Computed values

amorphous Al3O3N, O vacancy, mean over sites | hybrid DFT (HSE06) (remark: this method failed its lab check in oxides; a learned potential made the glass) | defect U_eff, charge state +1: -0.89 eV | defect U_eff, charge state 0: 2.18 eV | defect U_eff, charge state -1: -0.14 eV